Calculated properties

We ran r2SCAN meta-GGA on Cs4Cl3F [Pm-3m, cubic] (remark: doubtful: it includes the strain energy of another functional's geometry) and found that its enthalpy of mixing ΔH_mix from the Fm-3m end members CsF and CsCl is 63.59 meV/atom.